When an ultrathin sheet of 3R-NbS₂ (R3m) (1 layer) is calculated with GGA-PBEsol, the density of states within about 0.2 eV of the Fermi energy is 0.849 states/eV per atom.

We ran GGA-PBEsol on a (0001)-oriented hexagonal FeRu₃ surface (P6₃/mmc) (8.3 Å film) (remark: doubtful) and found that its density of states within about 0.2 eV of the Fermi energy is 1.315 states/eV per atom.

We ran GGA-PBEsol on the (110) surface of MnFePtCo (P4mm) (6.0 Å film) and found that its density of states within about 0.2 eV of the Fermi energy is 0.806 states/eV per atom, its spin polarization P close to the Fermi level is -34.51 % and its maximum local spin moment is 3.692 Bohr magnetons.

We ran PBEsol+SOC on a (112̄0)-oriented hexagonal SrAlGe surface (P6̄m2) (10.7 Å film) and found that its density of states within about 0.2 eV of the Fermi energy is 0.437 states/eV per atom.